Simulation summary

TM gives tetragonal Sr4ZnCdPb4O2S12 [P-4, no. 81] an average electron effective mass of 0.21 mₑ.
PBEsol predicts that rhombohedral Sc4RhCo2Hg [R-3m, no. 166] (+2.4% biaxial strain in the (0001) plane) has an average volume per atom of 17 Å^3/atom.
r²SCAN predicts that cubic VPt7 [Fm-3m, no. 225] (at 8 GPa) (remark: doubtful) has a magnetization M of 0.2 μB per atom.
PET-OMat-S (machine-learned potential) gives orthorhombic MoCoNi2Si5 [Imm2, no. 44] (-2% biaxial strain in the (100) plane) an energy difference ΔE with respect to the unstrained lattice of 8.294 meV/atom and a ⟨σ∥⟩ (tension positive) of -4.928 GPa.
HSE06 predicts that WC-type WN (+4.5% shear strain between [0001] and [1-100]) has a calculated E_gap of 0.0 eV.
PBEsol gives monoclinic SmHO2 [P2_1/m, no. 11] a magnetization M of 1.2 μB per atom.
r²SCAN gives tetragonal TaRuCoGa [P4/nmm, no. 129] (remark: doubtful: it includes the strain energy of another functional's geometry) a total energy with respect to the F-43m-ordered phase of -1.858 meV/atom.
r²SCAN gives cubic Cs2NaZnF6 [Fm-3m, no. 225] (+1% biaxial strain in the (111) plane, other dimensions held) (remark: doubtful: the average over energy may be far from the value at the Fermi level itself, and can even change the other way) an average DOS within approximately ±0.2 eV of the Fermi level of 0.916 states/eV per atom.
rev-vdW-DF2 predicts that Mo3WO12 [Cm] (+3% biaxial strain in the (001) plane, other dimensions held) has an energy difference ΔE with respect to the unstrained lattice of 17.22 meV/atom and a ⟨σ∥⟩ (tension positive) of 6.851 GPa.
PBEsol gives Sc2In2AlN5 [R-3m] (R-3m order with 0% unlike pairs) an average volume per atom of 11 Å^3/atom.
r²SCAN gives tetragonal La2CoPt3Ge4 [P-4m2, no. 115] (no spin) an average DOS within approximately ±0.4 eV of the Fermi level of 0.593 states/eV per atom.
r2SCAN+D3(BJ) gives monoclinic NbReSe4 [Pm, no. 6] a B0 of 51 GPa.
PBEsol predicts that triclinic C14H18Br2At2N2 [P-1, no. 2] (+0.75% uniaxial strain along [100]) (remark: doubtful: the cell isn't fully relaxed) has a reciprocal of the direction-averaged inverse hole effective mass of 3.868 mₑ, an energy difference ΔE with respect to the unstrained lattice of 0.015 meV/atom and a uniaxial normal stress (compression negative) of 0.110 GPa.
PBEsol+DMFT gives orthorhombic CoNi [Pmma, no. 51] (at 5 GPa) a largest lasting magnetic moment of any d shell in the paramagnetic regime of 0.961 μB, a largest instantaneous d-shell magnetic moment of 1.649 μB and a quasiparticle mass enhancement 1/Z of 2.348.
PBEsol+D3 predicts that monoclinic C6H10O6 [C2, no. 5] (at 6 GPa) has a reciprocal of the direction-averaged inverse hole effective mass of 1.879 mₑ.
HSE06 predicts that orthorhombic KInS2 [Pna2_1, no. 33] has a calculated E_gap of 3.1 eV.
HSE06 predicts that Li7Ga [P-1] has a frequency of the lowest Γ-point optical mode (negative values denote imaginary frequencies) of 103.2 cm-1.
PBEsol gives tetragonal Ni9AlSn2 [I4/mmm, no. 139] (I4/mmm order with 67% unlike pairs) an enthalpy of formation of -0.3 eV atom⁻¹.
r²SCAN gives tetragonal Y3ZrRh4 [P4/mmm, no. 123] (+2% biaxial strain in the (001) plane) a unit cell dimension a of 3.417 Å, a length of lattice vector c of 13.55 Å, a ρ_calc of 8.079 g/cc, an average nearest-neighbor distance of 2.911 Å, a d_min(Y–first shell) of 2.947 Å and a d_max from Y to its first coordination shell of 3.424 Å.
PET-MAD-S 1.6 (machine-learned potential) predicts that B2 IrAl [Pm-3m, no. 221] (+3% uniaxial strain along [110], other dimensions held) has an energy difference ΔE with respect to the unstrained lattice of 13.23 meV/atom and a uniaxial normal stress (compression negative) of 10.12 GPa.
HSEsol gives orthorhombic WCoNiCu [Pmmm, no. 47] an average volume per atom of 12 Å^3/atom.
r²SCAN gives rhombohedral Y3C [R-3m, no. 166] (at 1.5 GPa) an average DOS within approximately ±0.2 eV of the Fermi level of 1.051 states/eV per atom and an average band velocity magnitude at EF of 1.837 10⁵ m/s.
PET-OMat-S (machine-learned potential) gives tetragonal CrRh12Zn3 [P4/mmm, no. 123] a Hill shear modulus of 88.47 GPa, a Young's modulus E in the Hill approximation of 231.6 GPa, an elastic constant C11 of 274.3 GPa, an elastic constant C12 of 163.4 GPa, an elastic constant C13 of 167.8 GPa and an elastic constant C33 of 272.1 GPa.
B3LYP gives trigonal LiAcFeH6 [P3m1, no. 156] (-1% uniaxial strain along [0001]) a calculated E_gap of 3.1 eV.